DFT results

largely disordered NiZr/a-HfSiO₄ / r²SCAN (remark: a learned potential made the glass) / workfunction of the detached gate metal: 3.363 eV / unrelaxed Wad: 2.700 J m-2
PbSc/a-HfSiO₄ / r²SCAN (remark: a learned potential made the glass) / workfunction of the detached gate metal: 3.180 eV / unrelaxed Wad: 1.513 J m-2
crystalline NbTa/a-Al₂O₃, with 7 interfacial O atoms per nm² / r²SCAN (remark: a learned potential made the glass) / workfunction of the detached gate metal: 4.579 eV / unrelaxed Wad: 1.445 J m-2
Cr on amorphous Al2O3 / r²SCAN (remark: a learned potential made the glass) / workfunction of the detached gate metal: 3.959 eV / unrelaxed Wad: 2.807 J m-2
crystalline HfNb on amorphous HfO2 with 2 O/nm² between them / r²SCAN (remark: a learned potential made the glass) / workfunction of the detached gate metal: 4.235 eV / unrelaxed Wad: 3.720 J m-2
crystalline NbZrC₂/a-HfO₂, with 4.5 interfacial O atoms per nm² / r²SCAN (remark: a learned potential made the glass) / workfunction of the detached gate metal: 4.692 eV
largely disordered ScY/a-HfO₂ / r²SCAN (remark: a learned potential made the glass) / workfunction of the detached gate metal: 3.023 eV / unrelaxed Wad: 4.466 J m-2
crystalline MoAlN2 on amorphous Al2O3 with 2 O/nm² between them / r²SCAN (remark: a learned potential made the glass) / workfunction of the detached gate metal: 4.578 eV / unrelaxed Wad: 3.586 J m-2